DFT results

Crystal	Symmetry	System	Functional	¹H principal hyperfine coupling constant (smallest in magnitude) [MHz]	Intermediate-magnitude principal value of the ¹H hyperfine tensor [MHz]	Largest-magnitude principal value of the ¹H hyperfine tensor [MHz]
zincblende InP	-	vacancy-H pair (V_In–Hᵢ), charge -1, spin 1/2, about Cs symmetry, nucleus: H with 1 P at 1.42 Å, part of the defect, 3.41 Å from the atom with the most spin	HSE06	-1.08	-1.36	4.82
wurtzite GaN	P6₃mc, No. 186	Mn-H pair (Mn_Ga–Hᵢ), charge +1, spin 2, about Cs symmetry, nucleus: H with 1 N at 1.01 Å and 1 Mn at 1.94 Å, part of the defect, 1.94 Å from the atom with the most spin	HSE06	-19.1	-19.2	20.3